DFT results

- monoclinic HfO2 (011) twin boundary, Zr on Hf site, replacing Hf 3.6 Å from the boundary plane, charge state of 0, 1.13 nm² of boundary per solute: DFT (r2SCAN) (remark: not checked against measurements) energy change on moving the solute from a substitutional site in bulk HfO2 to the segregation site -0.02 eV